Computed values

CrWB8 [Pmn21], at 8 GPa / PBEsol / density of states within about 0.4 eV of the Fermi level 0.111 states/eV per atom
PbCu2O3 [Pmmn] / MS0 / density of states within about 0.4 eV of the Fermi level 0.307 states/eV per atom
Ir6LiAl5 [Cmmm] / MS-PBEl / density of states within about 0.4 eV of the Fermi level 0.205 states/eV per atom
In4Sn4BiSb3 [Pm] / r²SCAN / density of states within about 0.4 eV of the Fermi level 0.386 states/eV per atom / energy relative to the P3m1 order 0.199 meV/atom